Calculated properties

Crystal; Symmetry; System; Method; Distance from the Li atom to its nearest neighbour, P (charge 0) [Å]; Displacement of the Li atom from the lattice site (charge 0) [Å]; Distance from the Li atom to its nearest neighbour, P (charge -1) [Å]; Displacement of the Li atom from the lattice site (charge -1) [Å]; Distance from the Li atom to its nearest neighbour, P (charge -2) [Å]; Displacement of the Li atom from the lattice site (charge -2) [Å]
Ga3AlP4; P-43m; Li on Ga's site, an ordered alloy; DD-RSH-CAM; 2.33; 0.05; 2.34; 0.02; 2.36; 0.01